DFT results

Q: What does HSEsol+SOC give for Cu₂HgSiS₄(100) (#121) (film thickness 5.4 Å)?
A: The theoretical Eg (direct) is 1.775 eV.